Formula  Symmetry  Case  Functional  Result
Mo1 Re1 S4  -  neutral Re vacancy defect in a sheet, 36-atom simulation cell  LDA  electron work function 5.18 eV
As1 Cd1 Ge1 P1 (11-20)  R3m  8.1 Å thick layer  MACE-MPA-0 (machine-learned potential)  surface energy 0.11 J/m^2
Ge1 Pt3  C2/m  -  PBE  average volume per atom 15.8 Å³/atom
ordered Hf0.25Zr0.25Ti0.5O2  P2  -  PBE  average volume per atom 13.0 Å³/atom